compound & space group & functional & result \\
\hline
Fe$_2$HBr$_8$ & C2/m & HSE06 & theoretical band gap 0.32 eV \\
Mn$_3$NpO$_6$F$_2$ & C2/m & r²SCAN+U & hole mass (along b) 1.7 m_e; hole mass (at 7° from c) 2.7 m_e; hole mass (at 7° from the normal to the bc plane) 12 m_e \\